Computed values

According to LDA, HfTiO4 in I-4m2 (+2.4% biaxial strain in the (001) plane) has a cell parameter a of 3.942 angstrom, a c lattice constant of 9.653 angstrom, a ρ of 6.427 g/cm^3, a ⟨d_NN⟩ of 1.972 angstrom, a minimum distance from O to its nearest neighbors of 1.937 angstrom and a maximum first-shell O–neighbour separation r_max of 2.095 angstrom. Experimentally, unstrained HfTiO4 (Pbcn) has a density of 7.21 g/cm³.

At the PBE level, trigonal tellurium in P3121 shows a cell parameter a of 4.510 angstrom, a c lattice constant of 5.961 angstrom, a ρ of 6.054 g/cm^3, a ⟨d_NN⟩ of 2.893 angstrom, a minimum distance from Te to its nearest neighbors of 2.893 angstrom and a maximum first-shell Te–neighbour separation r_max of 3.505 angstrom. As measured, it has a = 4.457, c = 5.927 Å (A8 (Se type), hexagonal, 298 K) and a density of 6.24 g/cm³ (hexagonal-rhombohedral, metallic).